{"formula": "HfO₂", "sg": "Pca2₁, orthorhombic", "case": "N at the O position neighboring the H interstitial (N(O)–Hᵢ), charge -1, spin 1/2, on the O site with 3 Hf at a mean 2.10 Å, about C1 symmetry, nucleus: Hf with 7 O at 2.07 to 2.39 Å, 3.21 Å from the atom with the most spin", "xc": "DD-PBE0 on HSE06 geometries", "remark": "hardly checked against measurements for such a metal; this charge is never the stable one; the electron may be partly the host's own; the orbital term is left out, and may be large; the isotropic part lacks core polarization", "¹⁷⁷Hf isotropic hyperfine parameter a_iso [MHz]": -6.85, "axial part (A∥ − A_iso)/2 of the ¹⁷⁷Hf hyperfine tensor [MHz]": 5.76}
{"formula": "bare (-111) surface of monoclinic ZrO₂", "case": "surface Zr atom (bonded to 6 O, and to F of the adsorbate; 1.1 Å below the adsorbate-free surface's top heavy atom; one of 2 alike) beside intact adsorbed hexafluorobutadiene, coverage = 0.75/nm2", "xc": "r2SCAN ΔSCF on r2SCAN+rVV10 geometries", "remark": "its lab check passed, but had no case like this; at best metastable, as a reacted form is lower; less sure for a transition metal in a compound", "Zr 3d5/2 CLS relative to the substrate component [eV]": 0.14, "initial-state component of the Zr 3d5/2 binding energy shift with respect to the substrate line [eV]": 0.11, "Zr 3d5/2 core-level shift from the substrate line (final-state part only) [eV]": 0.03}
{"formula": "ordered Hf₀.₅Zr₀.₅O₂", "sg": "Pc, monoclinic", "case": "oxygen divacancy (VO–VO), on the O site with 2 Hf + 1 Zr neighbours at a mean 2.11 Å and the O site with 2 Hf + 2 Zr neighbours at a mean 2.19 Å, net spin 0 μB at charge +2 and 1 μB at charge +1", "xc": "DD-r2SCAN", "transition level ε(+/2+) measured from the VBM [eV]": 4.18, "transition level ε(+/2+) measured down from the CBM [eV]": 2.15}
{"formula": "gaseous VCpF", "case": "name: (cyclopentadienyl)fluorovanadium", "xc": "G0W0@ωB97X-D3(BJ)//ωB97X-D3(BJ)", "remark": "not checked against measurements", "IE of occupied level 7, numbered from the top with degenerate levels merged [eV]": 13.6, "IE of occupied level 8, numbered from the top with degenerate levels merged [eV]": 14.0, "IE of occupied level 9, numbered from the top with degenerate levels merged [eV]": 14.3, "IE of occupied level 10, numbered from the top with degenerate levels merged [eV]": 14.3, "IE of occupied level 11, numbered from the top with degenerate levels merged [eV]": 18.1, "IE of occupied level 12, numbered from the top with degenerate levels merged [eV]": 18.5}
{"formula": "gaseous CF2BrI", "case": "name: bromodifluoroiodomethane", "xc": "G0W0@ωB97X-D3(BJ)//ωB97X-D3(BJ)", "remark": "not checked against measurements", "IE of occupied level 10, numbered from the top with degenerate levels merged [eV]": 22.0, "IE of occupied level 11, numbered from the top with degenerate levels merged [eV]": 23.4, "IE of occupied level 12, numbered from the top with degenerate levels merged [eV]": 26.2, "IE of occupied level 13, numbered from the top with degenerate levels merged [eV]": 38.5, "IE of occupied level 14, numbered from the top with degenerate levels merged [eV]": 40.3}
{"formula": "atomic H adsorbed on Al-terminated RuAl(100) precovered with 1.9 chd per nm²", "case": "1.61 nm² cell, chd: 1,3-cyclohexadiene", "xc": "RPBE//rev-vdW-DF2", "remark": "the same calculation in rev-vdW-DF2 missed its lab check on clean surfaces; the program warned about an electronic state; the clean surface's cell may differ in width", "adsorption energy relative to that on the clean surface (positive = destabilized) [eV]": 0.11}
{"formula": "gas-phase addition Mo((CH3)3CN)2Cl2 + SiH4 → Mo((CH3)3CNH)((CH3)3CN)(SiH3)Cl2", "xc": "ωB97X-D3(BJ)", "q_Hirshfeld(Mo) in the product [e]": 0.61}
{"formula": "NbSi₂", "sg": "P6₂22, hexagonal", "case": "In diffusion via vacancies, substituting for Si, as a complex with a vacant Si site", "xc": "r2SCAN meta-GGA", "remark": "this method missed its lab check", "Q at fixed vacancy concentration [eV]": 0.68}
{"formula": "CHCHCH* → C₂H₂* + CH* on Rh(100)", "xc": "rev-vdW-DF2", "remark": "not checked against measurements", "ΔE_rxn (species adsorbed separately) [eV]": -0.71}
{"formula": "adsorbate-free Au(111) surface", "case": "ordered monolayer of the phosphonic acid C12H11O3P (R-PO(OH)2 → RPO3H* + ½ H2, R = biphenyl-4-yl), coverage 3.92 molecules nm⁻², 2 per surface cell", "xc": "rev-vdW-DF2", "remark": "this kind of calculation missed its lab check; without the herringbone reconstruction", "monolayer height, measured from the uncoated surface's highest atom to the molecules' highest atom with H omitted [Å]": 10.6}
{"formula": "reaction MoH2Cp2* → MoH2(Cp)* + (Cp)* on Mo(110) precovered with 1.1 (Cp) per nm²", "case": "cell cross-section 1.75 nm^2", "xc": "harmonic transition-state theory on RPBE//rev-vdW-DF2", "remark": "an adsorbate's ring lies on the surface, and has nearly left its metal; it may split as it lands; may be too fast, as any rise to the separated fragments isn't counted", "lg(k_fwd/s⁻¹) at 200 °C": 11.8, "lg(k_fwd/s⁻¹) at 300 °C": 12.0, "lg(k_fwd/s⁻¹) at 400 °C": 12.2}
{"formula": "α-cristobalite SiO2(101) with 4.9 single silanols per nm²", "case": "band of the O-H stretch of weakly hydrogen-bonded OH bonded to Si (2 modes per cell) at the reacting site before the step O-Ru(C5H5)* + HCOOH → O-Ru(O2CH)* + CpH (earlier: RuCp2 binds at O-H and loses Cp as CpH), 1.6 nm² cell", "xc": "DFT (PBEsol)", "remark": "not checked against measurements; rough, from few k-points", "IR band intensity per simulation cell (sum over both field directions parallel to the surface) [km/mol]": 1100}
{"formula": "gas-phase dissociative electron attachment e⁻ + PH2(hmds) → PH(hmds) + H⁻", "case": "hmds: bis(trimethylsilyl)amido", "xc": "B2GP-PLYP-D3(BJ)//ωB97X-D3(BJ)", "remark": "not checked against measurements", "thermochemical threshold E_th(0 K) [eV]": 2.57}
{"formula": "amorphous In-Zn oxide (In:Zn = 1:2)", "case": "O atom (of a hydroxyl; neighbours Zn at 1.96 Å (which has 4 O), Zn at 2.00 Å (5 O), In at 2.20 Å (6 O); H at 0.993 Å; 0.99 Å from the defect) at two interstitial H from a split H2 (charge 0; as one H on metal and a hydroxyl; the metals nearest to either H are Zn at 1.6 Å, Zn at 2.4 Å, Zn at 2.4 Å, Zn at 2.5 Å and In at 2.6 Å)", "xc": "r2SCAN meta-GGA", "remark": "not checked against measurements; a learned potential made the glass; with the core hole its sign may differ", "initial-state contribution to the O 1s binding energy shift from the average over O atoms in the defect-free film [eV]": 0.91, "initial-state contribution to the O 1s binding energy shift, referenced to the same atom with no defect present [eV]": 1.13}
{"formula": "interstitial O in amorphous In-Ga-Zn-O with an In:Ga:Zn atomic ratio of 2:1:2", "case": "at a site where it rests at charge 0 as a peroxide ion, with O bonded to Ga at 1.97 Å, In at 2.24 Å, and O bonded to Zn at 1.98 Å, Zn at 2.00 Å, Zn at 2.43 Å", "xc": "DD-PBE0", "remark": "a learned potential made the glass; not checked against measurements, and a related check on crystals missed; a single hole may be bound too weakly; one site in one model; a lower form exists; includes a lasting rearrangement of the glass", "transition level ε(2-/-) measured down from the CBM [eV]": 1.62, "transition level ε(2-/-) measured from the VBM [eV]": 1.45}
{"formula": "bare InP(110)", "case": "recoil ejection of P from the surface, kick along the outward normal to the P atom, which has 3 P-In bonds to the surface and lies 0.01 Å below the highest atom, 1.47 nm² cell at 0 K, one trajectory after a recoil of 6.791 eV", "xc": "r2SCAN molecular dynamics", "atomic-sphere-projected spin magnetic moment of the phosphorus at 8.34 fs into the trajectory [μB]": 0.00, "atomic-sphere-projected spin magnetic moment of the phosphorus at 17.64 fs into the trajectory [μB]": 0.00, "atomic-sphere-projected spin magnetic moment of the phosphorus at 26.81 fs into the trajectory [μB]": 0.25, "atomic-sphere-projected spin magnetic moment of the phosphorus at 40.29 fs into the trajectory [μB]": 0.88, "atomic-sphere-projected spin magnetic moment of the phosphorus at 56.26 fs into the trajectory [μB]": 1.05, "atomic-sphere-projected spin magnetic moment of the phosphorus at 77.59 fs into the trajectory [μB]": 1.12}
{"formula": "a free-standing (-111) film of 6 cation layers cut from monoclinic (P21/c) HfO2", "case": "with 2 H2O taken up on each face, doped with 2 Y for Hf and 1 O vacancy per 44 Å² cell, dopants in the outermost cation layer", "xc": "LDA on r2SCAN+rVV10 geometries", "remark": "not checked against measurements; includes a lasting rearrangement of the host", "ΔE_sol (host + bixbyite Y₂O₃ → doped host + monoclinic HfO₂) [eV per Y]": -0.164}
{"formula": "hafnon (HfSiO₄)", "case": "Zn at the Hf position (ZnHf), spin magnetic moments of 1 and 0 μB in charge states -1 and -2, respectively", "xc": "r2SCAN meta-GGA", "remark": "one charge is never the lowest (negative U); less sure for a partly filled level; from an extrapolated curve; such barriers missed their lab check, and real ones can be far lower", "classical activation energy for hole capture at charge -2, from the CC diagram [eV]": 0.00, "ΔE_b for h⁺ capture (Marcus), initial charge state -2 [eV]": 0.00}
{"formula": "In-Zn-O in the amorphous phase (In:Zn at. ratio 1:5)", "case": "O atom (neighbours Zn at 1.88 Å (which has 4 O), Zn at 2.00 Å (4 O), In at 2.03 Å (5 O); 2.5 Å from the defect) at interstitial H (charge -1; as H on metal; nearest metals Zn at 1.7 Å, Zn at 1.7 Å, Zn at 2.1 Å, Zn at 2.6 Å and In at 3.1 Å)", "xc": "HSE06 on r2SCAN geometries", "remark": "such values missed their lab check; a learned potential made the glass; usually not the lowest form at this charge", "¹⁷O C_Q [MHz]": 4.56, "quadrupole asymmetry parameter η": 0.84}
{"formula": "amorphous mixed oxide of indium, gallium and zinc in the atomic proportions 3:1:2", "case": "In atom (neighbours O at 2.10, 2.20, 2.23, 2.24 and 2.25 Å; H at 1.96 Å; nearest metal Zn at 3.08 Å; 1.96 Å from the defect) at an O vacancy with one H 4.4 Å away (charge -1; as H on metal; the missing O was bonded to 3 In; the metals nearest to the vacant site are In at 1.5 Å, In at 2.2 Å, Ga at 2.5 Å, In at 2.7 Å and In at 3.5 Å)", "xc": "LAK ΔSCF on r2SCAN geometries", "remark": "not checked against measurements; a learned potential made the glass; it may ionize in a larger cell; metals trap two of the electrons, and in HSE06 such forms are almost never as stable as charge +1; includes a lasting rearrangement of the glass; without the cell's charged background, about 0.2 eV higher per unit of positive charge", "In 3d core-level binding energy shift relative to the In average in the defect-free film [eV]": -0.07}
{"formula": "In-Ga-O in the amorphous phase (In:Ga at. ratio 1:1)", "case": "random atom, no defects", "xc": "r2SCAN ΔSCF", "remark": "not checked against measurements; a learned potential made the glass", "average O 1s binding energy shift of 64 sites with respect to the O average in the defect-free film [eV]": 0.04, "ΔBE(O 1s) relative to the O mean in the defect-free film (min of 64 sites) [eV]": -1.23, "E_b(O 1s, highest of 64 sites) − E_b(O 1s, defect-free film mean) [eV]": 1.05, "intersite spread in the chemical shift of the O 1s photoelectron binding energy (1σ, 64 sites) [eV]": 0.45, "mean O 1s binding-energy shift of the 15 sites coordinated by 2 In and 1 Ga, referenced to the mean for O in the defect-free film [eV]": -0.19, "mean O 1s binding-energy shift of the 12 sites coordinated by 2 In and 2 Ga, referenced to the mean for O in the defect-free film [eV]": 0.35}
{"formula": "C on Si's site with added H near the interface of nitrided SiO2 on 4H-SiC(11-20)", "case": "6.8 Å deep in the 4H-SiC, measured from interface 1", "xc": "HISS", "remark": "one site in one model; the passivant doesn't stay bonded at the defect; the same calculation in HSE06 missed its lab check", "+1/0 trap level above the valence band edge of 4H-SiC [eV]": 1.69, "0/-1 trap level above the valence band edge of 4H-SiC [eV]": 3.05}
{"formula": "monoclinic Ga₂O₃", "case": "Mg at the Ga position neighboring interstitial Ga (Mg(Ga)–Gaᵢ), charge 0, on the Ga site with 6 O at 1.94 to 2.08 Å, atom: O with 3 Ga at 1.91 to 1.93 Å and 1 Mg at 2.23 Å, 2.2 Å from the defect", "xc": "PBEsol ΔSCF on r2SCAN geometries", "remark": "such values missed their lab check", "O 1s XPS chemical shift vs. the equivalent site in the defect-free crystal [eV]": -0.73, "O 1s XPS chemical shift vs. the mean of all oxygen sites in the defect-free crystal [eV]": -0.62}
{"formula": "bare β-Si3N4(0001)", "case": "surface Si atom (bonded to 3 N, and to O of the adsorbate; 0.3 Å below the adsorbate-free surface's top heavy atom; Si-N 1.70 to 1.78 Å, Si-adsorbate O 1.71 Å) beside intact adsorbed hexafluoroacetylacetone (enol), coverage 0.67 per nm²", "xc": "r2SCAN ΔSCF on r2SCAN+rVV10 geometries", "remark": "its lab check passed, but had no case like this; the surface is metastable, as it has a lower form; at best metastable, as a reacted form is lower", "binding energy E_b of the silicon 2p3/2 level with respect to the vacuum level of the surface without adsorbates (calibrated to one measured line) [eV]": 107.97, "Si 2p3/2 CLS relative to the substrate component [eV]": 1.16, "initial-state component of the Si 2p3/2 binding energy shift with respect to the substrate line [eV]": 1.05, "Si 2p3/2 core-level shift from the substrate line (final-state part only) [eV]": 0.11}
{"formula": "HCOOH* → COOH* + H* on Ru(0001) with 1.3 2,4-dimethylpentadienyl ligands per nm² preadsorbed", "case": "1.59 nm² cell, dmpd: 2,4-dimethylpentadienyl", "xc": "rev-vdW-DF2", "remark": "not checked against measurements", "ΔE_rxn (species adsorbed separately) [eV]": -0.78}
{"formula": "amorphous mixed oxide of indium, gallium and zinc in the atomic proportions 2:3:1", "case": "O atom (bonded to 1 In and 2 Ga; 3.52 Å from the defect) at an O vacancy holding one H (charge -1; as H on metal; the missing O was bonded to 1 In and 2 Ga; nearest metals In at 1.8 Å, Ga at 1.8 Å, Ga at 2.4 Å, Zn at 2.8 Å and In at 2.9 Å)", "xc": "LAK on r2SCAN geometries", "remark": "such values missed their lab check; a learned potential made the glass; metals trap two of the electrons, and in HSE06 such forms are almost never as stable as charge +1", "¹⁷O C_Q [MHz]": 5.43}
{"formula": "TS3 of Si-Ge bond oxidation by aqueous H₂SO₅ in the SiH(OH)₂-GeH₃ model cluster of SiGe", "case": "3 further explicit waters, etchant at 1 mol/L, its parts already together, multistep oxidation; at this point: Ge-O forms, Si-Ge breaks, O-O breaks and H transfer", "xc": "B3LYP-D4/C-PCM", "length of the Si–Ge bond to the leaving group [Å]": 2.504, "magnitude of the imaginary wavenumber [cm-1]": 486}
{"formula": "bare zinc-blende ZnS(110)", "case": "recoil ejection of Zn from the surface, one trajectory with 7.413 eV imparted along the outward normal to Zn lying 0.56 Å below the uppermost atom and held to the surface by 3 Zn-S bonds, 1.22 nm² surface cell at 0 K", "xc": "r2SCAN molecular dynamics", "backward pull on the Zn atom 125.52 fs into the trajectory [eV/Å]": 1.10, "backward pull on the Zn atom 180.72 fs into the trajectory [eV/Å]": 0.07}
{"formula": "SiH₃CH₃(ads) → SiH₂CH₃(ads) + H(ads) on iPr-amd-precovered (1.3 nm⁻²) Co/Si-terminated CoSi(100)", "case": "1.56 nm² cell, iPr-amd: N,N'-diisopropylacetamidinate", "xc": "RPBE//rev-vdW-DF2", "remark": "it may split as it lands", "intrinsic activation energy of the surface step, from the adsorbed reactant [eV]": 0.19}
{"formula": "Pt(111) with adsorbed CHCHCHCHC", "xc": "RPBE//rev-vdW-DF2", "remark": "the same calculation in rev-vdW-DF2 missed its lab check", "ΔE_f [CH₄(g)/H₂(g) reference] [eV]": 6.66}
{"formula": "a shorted capacitor of tetragonal (P4mm) PbTiO3 (001) between Ni-ended NiAl(001) electrodes", "case": "16 cation planes thick, ending in TiO2 below and PbO above, CsCl-type NiAl strained to fit the film, abrupt single-domain model, polarized toward the top interface, planes counted from the interface that the polarization points away from", "xc": "r2SCAN+rVV10", "remark": "not checked against measurements", "DOS at the Fermi level in cation layer 7 [per eV per cation]": 1e-06, "DOS at the Fermi level in cation layer 8 [per eV per cation]": 1.3e-07, "DOS at the Fermi level in cation layer 9 [per eV per cation]": 2e-06, "DOS at the Fermi level in cation layer 10 [per eV per cation]": 1.8e-06, "DOS at the Fermi level in cation layer 11 [per eV per cation]": 4.1e-05, "DOS at the Fermi level in cation layer 12 [per eV per cation]": 7e-05}
{"formula": "the gas-phase protolysis RuCp2 + CH3C(O)OH → Ru(CH3C(O)O)Cp + CpH", "xc": "ωB97X-D3(BJ)", "newly formed Ru–O bond distance in product 1 [Å]": 2.14, "Mayer bond order (MBO) of the newly formed Ru–O bond in the first product": 0.80, "Ru Hirshfeld charge (first product) [e]": 0.37, "length of the new hydrogen–carbon bond in the second reaction product [Å]": 1.11, "Mayer bond order (MBO) of the newly formed H–C bond in the second product": 0.92}